HfW₂MoN₄ (Pm) was studied in LDA, where its density equals 14.25 g/cm³, its mean distance to the nearest neighbour equals 2.155 Å, its lattice constant a equals 4.985 Å, its lattice constant b equals 5.660 Å, its lattice constant c equals 5.765 Å and its β of the conventional cell equals 90.06 °.